First-principles data

When the reaction O-H* + MoO2Cl2 → O-MoO2Cl* + HCl at a full inhibitor layer of aniline (bound by aniline + OH* → C6H6N* + H2O; 3.4 per nm²) on non-crystalline SiO2 with 4.1 surface OH groups per square nanometer (1.45 nm² cell) is calculated with rev-vdW-DF2//r²SCAN+rVV10 (remark: not checked against measurements; one patch of a glass that a learned potential made; the slab has a lower form), the apparent barrier (transition state vs. separated reactants) is 1.27 eV, the activation energy from the adsorbed state is 1.77 eV, the reaction energy from the separated reactants to the adsorbed products is 0.03 eV and the E(separated products) − E(separated reactants) is 0.37 eV.
We ran r²SCAN+rVV10 on the reaction N-H* + Mo(PhEt)2 → N-Mo(PhEt)(PhEt·H)* (Mo(PhEt)2 = bis(ethylbenzene)molybdenum) on amorphous Si3N4 with 4.3×10¹⁴ cm⁻² NH2 and 4.3×10¹⁴ cm⁻² NH (1.16 nm² cell) (remark: this method missed its lab check on barriers; a lower path may exist; a structure isn't fully relaxed; its edge-sharing tetrahedra may be unusually reactive; one patch of a glass that a learned potential made; the slab has a lower form) and found that its apparent barrier (transition state vs. separated reactants) is 0.87 eV.
We ran rev-vdW-DF2//r²SCAN+rVV10 on the reaction RuO4 → RuO3* + O* at a full inhibitor layer of methanethiol (bound by MeSH → CH3S* + ½ H2; 6.3 per nm²), less one molecule per cell, on clean Ru(0001) surface (1.57 nm² cell) (remark: not checked against measurements; from a constrained structure, not a true saddle; the inhibitors move aside, over an unknown barrier) and found that its apparent barrier (transition state vs. separated reactants) is -3.22 eV and its ETS(inhibited) − ETS(uninhibited), each at its best site is 1.32 eV.
We ran optB88-vdW//r²SCAN+rVV10 on the reaction Mo(NtBu)2(NMe2)2 → Mo(NtBu)(NMe2)2* + NtBu* (Mo(NtBu)2(NMe2)2 = bis(tert-butylimido)bis(dimethylamido)molybdenum) at a full inhibitor layer of pyridine (bound by pyridine → C5H4N* + ½ H2; 4.7 per nm²) on clean W(110) surface (1.48 nm² cell) (remark: not checked against measurements; a surface atom is drawn up, over an unknown barrier; from a constrained structure, not a true saddle) and found that its apparent barrier (transition state vs. separated reactants) is 5.03 eV, its activation energy from the adsorbed state is 5.99 eV and its ETS(inhibited) − ETS(uninhibited), each at its best site is 9.52 eV.
We ran rev-vdW-DF2//r²SCAN+rVV10 on the reaction O-H* + Ir(acac)3 → O-Ir(acac)2* + Hacac (first ligand exchange) on hydroxylated (-111) surface of monoclinic HfO2, bearing 2.3 terminal and 2.3 bridging OH groups per square nanometre (1.31 nm² cell) (remark: r2SCAN+rVV10 missed its lab check on barriers; a structure isn't fully relaxed; crowded by its periodic images) and found that its apparent activation energy (TS relative to the separated reactants) is 0.69 eV.